Calculated properties

- La3Ga3Ge (space group No. 44): HSE DOS near EF (about ±0.4 eV) 0.563 states/eV per atom
- BaLaAl2O6 (space group Fm-3m): GGA-PBEsol DOS near EF (about ±0.4 eV) 0.623 states/eV per atom
- BaMg (space group Pmma): HSE DOS near EF (about ±0.4 eV) 0.860 states/eV per atom, GH 12.50 GPa, polycrystalline Young's modulus (Hill) 29.72 GPa, elastic stiffness coefficient c11 26.21 GPa, elastic stiffness coefficient c12 10.77 GPa, elastic stiffness coefficient c44 17.26 GPa
- La2Pd2SiGe3 (space group Amm2): r2SCAN+SOC DOS near EF (about ±0.4 eV) 0.399 states/eV per atom
- Ti4ZnN3 (space group No. 194): r²SCAN DOS near EF (about ±0.4 eV) 0.450 states/eV per atom
- Zr2RuPd (space group No. 123), Ag incorporated on the Ru sublattice (Ag_{Ru}), substituted fraction x = 1/8: r2SCAN+rVV10 DOS near EF (about ±0.4 eV) 0.804 states/eV per atom
- Zr2AgS4 (space group No. 141), neutral S vacancy (V_{S}), 28-atom supercell: rMGGAC DOS near EF (about ±0.4 eV) 0.421 states/eV per atom
- LaRuSn3 (space group I4mm), Sb substituting for Sn (6-fold site), 1 in 15: HSE DOS near EF (about ±0.4 eV) 0.323 states/eV per atom
- Sc3Hf5N8 (space group No. 166), neutral Hf antisite on the Sc site (Hf_{Sc}), 32-atom supercell: GGA-PBEsol DOS near EF (about ±0.4 eV) 0.264 states/eV per atom
- Zr3Pd2Al (space group No. 123): GGA-PBEsol DOS near EF (about ±0.4 eV) 0.871 states/eV per atom
- Ta5AlSi2 (space group I4/mcm): r2SCAN+rVV10 DOS near EF (about ±0.4 eV) 0.257 states/eV per atom
- Zr2Zn3Al3 (space group Pmmm), Hf substituting for Zr, 1 in 8: HISS DOS near EF (about ±0.4 eV) 0.232 states/eV per atom
- Ba2YbReO6 (space group No. 225), neutral O vacancy (V_{O}), 40-atom supercell: r²SCAN (remark: doubtful) DOS near EF (about ±0.4 eV) 0.933 states/eV per atom
- Mg2Sc3Hf (space group P4/mmm), neutral Sc interstitial, 24-atom cell: HSE DOS near EF (about ±0.4 eV) 0.761 states/eV per atom
- HfZr3Sb2As2 (space group No. 156), Ge incorporated on the As sublattice (Ge_{As}) (next to 6 Zr), substituted fraction x = 1/8: OFR2 DOS near EF (about ±0.4 eV) 0.367 states/eV per atom
- Ca2Ru3O8 (space group No. 12): GGA-PBEsol DOS near EF (about ±0.4 eV) 0.624 states/eV per atom, spin polarisation near the Fermi level -13.63 %, largest local spin magnetic moment μ_spin 0.327 Bohr magnetons
- Pd3Pt5Si2Ge6 (space group Pm), neutral Pd-on-Pt antisite (next to 5 Ge, 2 Pd, 2 Pt and 1 Si), 32-atom cell: HSE DOS near EF (about ±0.4 eV) 0.226 states/eV per atom
- IrB (iridium monoboride) (space group No. 62): HSE DOS near EF (about ±0.4 eV) 0.076 states/eV per atom
- La3YGa4 (space group No. 123), neutral Y vacancy (V_{Y}), 32-atom supercell: LDA DOS near EF (about ±0.4 eV) 0.717 states/eV per atom
- Sc2Rh5P2 (space group No. 123), neutral Sc self-interstitial (Sc_{i}), 36-atom supercell: r²SCAN DOS near EF (about ±0.4 eV) 0.464 states/eV per atom
- Zr6C5O (space group No. 12): LDA DOS near EF (about ±0.4 eV) 0.235 states/eV per atom
- delta′-NbN (space group P63/mmc), Pt substituting for Nb, 1 in 18: r2SCAN+D3(BJ)-ATM DOS near EF (about ±0.4 eV) 0.218 states/eV per atom
- NbW6Mo5 (space group No. 71), neutral H interstitial defect (H_{i}), 24-atom supercell: r2SCAN+SOC DOS near EF (about ±0.4 eV) 0.432 states/eV per atom
- Ti3MoN2 (space group C2/m): rev-vdW-DF2 DOS near EF (about ±0.4 eV) 0.607 states/eV per atom
- BaPd2Sb2 (space group No. 129), Bi incorporated on the Sb sublattice (Bi_{Sb}) (4-fold site), substituted fraction x = 1/12: mBEEF DOS near EF (about ±0.4 eV) 0.500 states/eV per atom
- TiNbV4 (space group No. 216), Zr incorporated on the Nb sublattice (Zr_{Nb}), substituted fraction x = 1/4: GGA-PBEsol DOS near EF (about ±0.4 eV) 1.640 states/eV per atom
- TaMo3Ge4Si4 (space group No. 6): HISS DOS near EF (about ±0.4 eV) 0.155 states/eV per atom
- Ba5Mg4In4 (space group No. 2), neutral H interstitial defect (H_{i}), 26-atom supercell: MGGAC DOS near EF (about ±0.4 eV) 0.717 states/eV per atom
- NbCr2Se6, neutral Nb antisite on the Cr site (Nb_{Cr}) in a sheet, 27-atom supercell: mBEEF DOS near EF (about ±0.4 eV) 0.256 states/eV per atom, spin polarisation near the Fermi level 7.17 %, largest local spin magnetic moment μ_spin 2.873 Bohr magnetons
- ZrNi5As (space group No. 123), neutral As vacancy (V_{As}), 28-atom supercell: HSE DOS near EF (about ±0.4 eV) 0.186 states/eV per atom
- La8AuZn2 (space group No. 12): mBEEF DOS near EF (about ±0.4 eV) 1.079 states/eV per atom
- WMoCuAl9 (space group No. 149): HSE DOS near EF (about ±0.4 eV) 0.394 states/eV per atom